| crystal | symmetry | system | experiment | theory | remark | result |
|---|---|---|---|---|---|---|
| Fe2Ga2Te5 | P-1 | - | - | r2SCAN+rVV10 | - | maximum on-site magnetic moment 2.94 μ_B; spontaneous magnetization 0.00 T; magnitude of the spin polarisation P at the Fermi energy 0.00 %; lowest energy among non-FM spin configurations, referenced to FM -45 meV per magnetic atom |
| orthorhombic Ca2TaTe4 | Immm, No. 71 | - | - | r²SCAN | - | mean atomic volume 34.0 Å³ per atom |
| orthorhombic CuV2O5 | Pmmn, No. 59 | - | - | r2SCAN+U | - | density ρ 3.73 g/cm^3; decomposition energy (negative if stable) 35 meV per atom |
| Sc2Ge2Te5 | P1 | - | - | r2SCAN+rVV10 | - | magnetic moment per atom 0.00 μB per atom |
| monoclinic LaYTa2O8 | C2, No. 5 | - | - | r²SCAN | - | E_f -3.52 eV atom⁻¹ |
| monoclinic ferric titanate (Fe2TiO5) | C2/m, No. 12 | - | - | r2SCAN+U | - | magnetic moment per atom 0.00 μB per atom |
| rhombohedral CoFe2In3GaO10 | R3m, No. 160 | - | - | r2SCAN+U | - | E_f -1.82 eV atom⁻¹ |
| orthorhombic SmCoSi2 | Cmcm, No. 63 | - | - | r²SCAN | - | bulk modulus B_0 130 GPa |
| trigonal CuAl3O5 | P-3m1, No. 164 | - | - | r²SCAN | - | E_f -2.82 eV atom⁻¹ |
| monoclinic AlSiNSeF2 | Cc, No. 9 | - | - | r2SCAN+rVV10 | - | E_f -2.23 eV atom⁻¹ |
| cubic Cu3O4 | Pm-3n, No. 223 | - | - | r2SCAN+U | - | E_f -0.44 eV atom⁻¹ |
| orthorhombic Zn3PtO5 | Pmn21, No. 31 | - | - | r2SCAN+rVV10 | - | calculated energy gap 1.71 eV |
| monoclinic Ni3Fe2TiO8 | P2, No. 3 | - | Ni1.5FeTi0.5O4 (alloy, spinel, Fd-3m): saturation moment per atom = 0.207 μB (from measurements above 20 K) | r2SCAN+U | - | magnetic moment per atom 0.00 μB per atom |
| orthorhombic CuSc2Te2F4 | Pmm2, No. 25 | - | - | r2SCAN+rVV10 | - | E_f -2.77 eV atom⁻¹ |
| monoclinic CuIn2GeO6 | P21/c, No. 14 | - | - | r²SCAN | - | maximum on-site magnetic moment 0.66 μ_B; spontaneous magnetization 0.00 T; lowest energy among non-FM spin configurations, referenced to FM -8 meV per magnetic atom |
| cubic Sr4ON2 | Fd-3m, No. 227 | - | - | r²SCAN | - | magnetic moment per atom 0.00 μB per atom |
| monoclinic Cu3Zn2O5 | P2/m, No. 10 | - | - | r²SCAN | - | magnetic moment per atom 0.00 μB per atom |
| Mn6InSb | P-6m2 | (10-10) surface | - | r²SCAN | - | γ_surf 0.88 J/m^2 |
| MoGa2B | P-3m1 | - | - | r²SCAN | - | mean atomic volume 13.9 Å³ per atom |
| triclinic BaLa3Y2ScHfO12 | P1, No. 1 | (1-12)-oriented surface | - | r²SCAN | - | γ_surf 1.23 J/m^2 |
| monoclinic Mg2ZrCr | P21/m, No. 11 | - | - | r²SCAN | - | density ρ 3.84 g/cm^3; decomposition energy (negative if stable) 98 meV per atom; atomization energy per atom 3.06 eV atom⁻¹; N(E_F) 0.46 per eV per atom |
| triclinic CuNb2Br2F12 | P-1, No. 2 | - | - | HSE06 | - | calculated energy gap 0.81 eV |
| Li4Fe4CoAs5 | P4/n | - | - | r²SCAN | the magnetic order is undecided | maximum on-site magnetic moment 2.77 μ_B; spontaneous magnetization 0.00 T; magnitude of the spin polarisation P at the Fermi energy 0.00 % |
| rhombohedral RbPt2S3 | R-3m, No. 166 | - | - | HSEsol | - | mean atomic volume 23.8 Å³ per atom |
| NiTi2N3 | C2/m | - | - | r²SCAN | - | calculated energy gap 0.17 eV |
| monoclinic CuSc2O4 | C2/c, No. 15 | - | - | r²SCAN | - | density ρ 4.23 g/cm^3; decomposition energy (negative if stable) 45 meV per atom; atomization energy per atom 6.26 eV atom⁻¹ |
| triclinic dibarium ferrite (Ba2Fe2O5) | P1, No. 1 | (010)-oriented surface | - | r²SCAN | may be polar | γ_surf 0.80 J/m^2 |
| monoclinic SnSb2Se3S | Pm, No. 6 | - | - | r2SCAN+rVV10 | - | density ρ 5.54 g/cm^3; decomposition energy (negative if stable) 9 meV per atom; atomization energy per atom 3.24 eV atom⁻¹ |
| trigonal BiMn2O6 | P-31m, No. 162 | - | - | r2SCAN+U | - | maximum on-site magnetic moment 2.56 μ_B; spontaneous magnetization 0.00 T; lowest energy among non-FM spin configurations, referenced to FM -11 meV per magnetic atom |
| triclinic Bi2VTe5 | P-1, No. 2 | - | - | r2SCAN+rVV10 | - | density ρ 7.15 g/cm^3; decomposition energy (negative if stable) 51 meV per atom; atomization energy per atom 3.14 eV atom⁻¹; N(E_F) 0.15 per eV per atom |
| MgGa2SiAs4 | P-42m | - | - | HSE06 | - | calculated energy gap 1.12 eV |
| tetragonal HgMn2Te2 | I4/mmm, No. 139 | - | - | HSE06 | - | calculated energy gap 1.55 eV |